diamond cubic Si, Tcᵢ, charge -1, spin 1, about Td symmetry, nucleus: Si with 4 Si at 2.35 to 2.36 Å, 8.17 Å from the atom with the most spin, mean of 12 alike by HSE06 (remark: sensitive to the k-mesh) → spin density integrated over the atom's Voronoi cell 0.005 electrons, local s-channel spin population (PAW-sphere projection) 0.001 electrons, p contribution to the site's PAW-sphere spin magnetisation 0.001 electrons
adsorbed Br atom on TiN(100) with mixed N–Ti termination by r2SCAN+rVV10//rev-vdW-DF2 (remark: the same calculation in rev-vdW-DF2 missed its lab check) → adsorbate binding energy (negative = attractive) -3.76 eV, formation energy relative to HBr(g) and H₂(g) -2.07 eV
α-quartz O₂Si, Sn_Si-V_O pair, charge +1, spin 1/2, about C1 symmetry, nucleus: Si with 4 O at 1.58 to 1.81 Å, part of the defect, 4.13 Å from the atom with the most spin by PBEsol on HSE06 geometries (remark: this charge is never the stable one; the isotropic part lacks core polarization) → isotropic part of the ²⁹Si hyperfine tensor 0.32 MHz, ²⁹Si anisotropic HFCC A_aniso (A∥ = A_iso + 2A_aniso) -0.32 MHz
β-Si₃N₄ (0001) with surface densities of 6.0 nm⁻² for NH₂ and 6.0 nm⁻² for NH, reacted hexafluoroacetylacetone (enol) (split into C5HF6O2 (with no bond to the surface) and H (on N)), θ = 0.67 nm⁻² by r2SCAN on r2SCAN+rVV10 geometries (remark: other products may be lower) → vacuum level (VL) shift due to the adsorbate, referenced to the adsorbate-free surface 1.23 eV